{"compound": "orthorhombic ordered SiZr0.5Ti0.5O4", "space_group": "No. 35", "method": "DSH", "computed direct gap Eg,dir [eV]": 4.736}
{"compound": "MgCN2", "space_group": "R-3m", "system": "-0.5% uniaxial strain along [0001]", "method": "GLLB-SC", "computed direct gap Eg,dir [eV]": 7.261}